Computed values

Fe2GaB2 (Cmmm, #65), (0 4 1) face by DFT (r2SCAN) → work function 4.58 eV
Co2NiSi (F-43m, #216), (1 1 0) face by DFT (r2SCAN) → work function 4.86 eV
TiCuSi (Pnma, #62), (0 1 3) face by DFT (r2SCAN) → work function 4.32 eV
ZrSn2 (P6_222, #180), (10-11) face by DFT (r2SCAN) → work function 4.31 eV